First-principles data

Compound & Symmetry & Theory & Lowest optical phonon at the zone centre (negative if imaginary) [cm⁻¹] \\
\hline
SrAgGe$_{3}$ & #107 & HSE & 70.02 \\